Computed values

Compound	Theory	Remark	Result
amorphous Al75Mg19Si6 oxide	a learned potential	-	specific mass 2.864 g/cm^3; atom density 84.838 atoms/nm³; average cation CN 4.426
amorphous Ga70Zn30 oxide	r²SCAN+rVV10	a learned potential made the glass	gravimetric density 5.348 g/cm^3; Young's modulus E 112.337 GPa; mean coordination of the cations 4.463; mean bond length ⟨d⟩ 1.912 angstrom; ΔE_form -1.896 eV atom⁻¹